When Cu2Li2SeTe in P-6m2 is calculated with OFR2, the E_f is -0.5 eV atom⁻¹.

We ran WC on Sr2CdBi2 intermetallic in Cmc21 and found that its E_f is -0.8 eV atom⁻¹.

When Ba3HfSn2O9 (barium hafnium tin oxide) in P-3m1 is calculated with LDA (remark: doubtful: it includes the strain energy of another functional's geometry), the E_f is -3.0 eV atom⁻¹.

We ran PBEsol on Mg6ZnSi in Pm-3 and found that its E_f is 0.0 eV atom⁻¹.

We ran vdW-DF2 on Cs2GeCl5Br in I4mm and found that its E_f is -1.6 eV atom⁻¹.

When SnLi2GeS4 in I-42m is calculated with PBEsol, the E_f is -0.8 eV atom⁻¹.

We ran r²SCAN+SOC on Nb2GeC MAX phase in P63/mmc and found that its E_f is -0.6 eV atom⁻¹.

We ran SevenNet-0 (machine-learned potential) on CaBiO3 (calcium bismuth oxide) in R3 and found that its E_f is -1.9 eV atom⁻¹.

When Ti2C (titanium carbide) in P42/mnm is calculated with optB86b-vdW, the E_f is -0.7 eV atom⁻¹.

When CuIn4Sb (copper indium antimonide) in C2/m is calculated with HSE06 (remark: doubtful: it includes the strain energy of another functional's geometry), the E_f is 0.1 eV atom⁻¹.

We ran HSE06 on Hf2Zr4Ga3O3 (hafnium zirconium gallium oxide) in P1 and found that its E_f is -1.4 eV atom⁻¹.

We ran PBEsol on Mg2YIn5O2 (magnesium yttrium indium oxide) in I4/mmm and found that its E_f is -0.5 eV atom⁻¹.